Computed values

Ga3Al9O17N [P1]
functional: r2SCANh+D4
calculated gap between filled and empty levels: 3.091 eV
largest spin moment on one atom: 0.621 μB

Ni3Zn2O8 [P63mc], N substituting for O (next to 3 Ni), 1 in 16
functional: DFT (r2SCAN)
calculated gap between filled and empty levels: 0.000 eV

monoclinic Mn₃Cd₂Te₅ [Cm, monoclinic], point defect Bi_{Mn} (site 3 of 3), 1 in 9
functional: WC
remark: not the ground state
calculated gap between filled and empty levels: 0.048 eV

trigonal ordered W₀.₅Mo₀.₅S₁.₅Te₀.₅ [P3m1, trigonal], neutral point defect W_{Mo} (site 2 of 2), 48-atom cell
functional: LAK
calculated gap between filled and empty levels: 0.000 eV